Simulation summary

substitutional defect Y_S in an unsupported 2H-MoS2 sheet one monolayer thick
functional: HSE06
remark: a lower bound, as the guest's own compounds aren't counted; not checked against measurements
zero-charge defect formation energy, molybdenum-rich growth conditions, bulk hcp Y as reference phase: -0.29 eV
zero-charge defect formation energy, sulfur-rich growth conditions, bulk hcp Y as reference phase: 1.17 eV

substitutional defect Na_W in an unsupported 2H-WSe2 sheet one monolayer thick
functional: HSE06
remark: a lower bound, as the guest's own compounds aren't counted; not checked against measurements
formation energy of the neutral defect under W-rich conditions, with μ_Na referenced to bcc Na: 4.58 eV
formation energy of the neutral defect under Se-rich conditions, with μ_Na referenced to bcc Na: 2.63 eV